DFT results

| formula | space group | system | functional | remark | top optical phonon [cm-1] |
|---|---|---|---|---|---|
| In3PAs2 | P63mc | - | PBEsol | without LO-TO splitting | 314 |
| Ni2SnSb | R-3m | - | PBEsol | without LO-TO splitting | 175 |
| HfTiGe2 | P2/m | - | PBEsol | without LO-TO splitting | 273 |
| RuPt2CuAl2 | P-4m2 | - | PET-MAD-S 1.6 (machine-learned potential) | without LO-TO splitting | 333 |
| Ga5N3P2 | R-3m | - | PBEsol | without LO-TO splitting | 489 |
| V3Zn6Al2Ga | C2/m | under biaxial strain of -1.5% in the (001) plane | PBEsol | without LO-TO splitting | 378 |
| RbNa2As | Fm-3m | - | PBEsol | without LO-TO splitting | 150 |
| In6GaAs3Sb4 | Cm | - | CHGNet 0.3.0 (machine-learned potential) | without LO-TO splitting | 155 |
| Mg2AuAlTe4 | I-42m | - | r2SCAN | without LO-TO splitting | 306 |
| LiFeF6 | R-3 | constrained to the LiOsF6 lattice | PBEsol | without LO-TO splitting | 662 |
| In7Zn2 | P-31m | on the lattice of In7Pb2 | PBEsol | without LO-TO splitting | 95 |
| Na2InI3 | Immm | - | PBEsol | without LO-TO splitting | 138 |
| L12-ordered CoPt3 | - | - | r2SCAN | without LO-TO splitting | 199 |
| InAl3N2As2 | P3m1 | [1-100]–[11-20] shear strain: +3.6% | r2SCAN | without LO-TO splitting | 690 |
| CaNiSi | P4/nmm | - | PBEsol | without LO-TO splitting | 336 |
| Rb2ZrCl4Br2 | I4/m | - | PET-OMat-S+D3(BJ) (machine-learned potential) | without LO-TO splitting | 301 |
| Zr3Ti3MgSe2 | P-62m | - | PBEsol | without LO-TO splitting | 423 |
| NiAs-type magnesium telluride | P63/mmc | ε_biax = +3% in the (11-20) plane, all other strains zero | AM05 | without LO-TO splitting | 284 |
| GeSb2Se4 | R-3m | at p = 1.5 GPa | LDA | without LO-TO splitting | 215 |
| Mg2GeSiAs4 | I-4 | - | r2SCAN | without LO-TO splitting | 384 |
| Ni5In | P-62m | constrained to the Cu5In lattice | SevenNet-0 (machine-learned potential) | without LO-TO splitting | 205 |
| Ca2NiPt3 | R-3m | - | r2SCAN | without LO-TO splitting | 246 |
| In3AlPAs3 | R3m | -3% uniaxial strain parallel to [1-100] | r2SCAN | without LO-TO splitting | 366 |
| Nb3W2Mo | P2/m | +2.25% uniaxial strain parallel to [001] | r2SCAN | without LO-TO splitting | 241 |
| TaNbGe | Fmmm | - | r2SCAN | without LO-TO splitting | 303 |
| Pb4Cd2Se5Te | P-3m1 | under biaxial strain of -0.75% in the (0001) plane | PET-MAD-S 1.6 (machine-learned potential) | without LO-TO splitting | 157 |
| Zn4Si | I-42m | constrained to the Au4Si lattice | PET-OMat-S (machine-learned potential) | without LO-TO splitting | 274 |
| Y2ZrP3 | I4/mmm | -0.5% biaxial strain in the (001) plane | r2SCAN | without LO-TO splitting | 333 |
| ScSnSbTe4 | R3m | +2% uniaxial strain along [0001] | r2SCAN+rVV10 | without LO-TO splitting | 233 |
| Mg4NiRh | Cmmm | -1% biaxial strain in the (010) plane | HSE06 | without LO-TO splitting | 321 |
| SnGeSi6 | P-42m | -1.2% biaxial strain in the (001) plane | r2SCAN | without LO-TO splitting | 483 |
| InAl4As4Sb | I-4m2 | constrained to the GaAl4As4Sb lattice | r2SCAN | without LO-TO splitting | 389 |